First-principles data

a free-standing (100) film of 8 cation layers cut from tetragonal (P42/nmc) HfO2, indexed on a 3.6 × 3.6 × 5.2 Å cell, with 4 H2O taken up on each face per 37 Å² cell by r2SCAN+rVV10 (remark: not checked against measurements; it may have no barrier to the lower form; only metastable) → surface excess stress parallel to the cell edge of length 5.16 Å (positive values indicate tension) 0.52 N/m, shear surface stress abs(f12) (axis 1 along the 5.16 Å lattice vector) 0.10 N/m